{"compound": "MnTeMoO₆", "system": "N atom occupying an O lattice site (3-fold site) in a sheet, 1/24 substitution", "method": "DFT-PBEsol", "remark": "not the ground state", "total spin magnetic moment of the cell [μ_B]": 19, "maximum spin magnetic moment on a single atom [μ_B]": 4.149}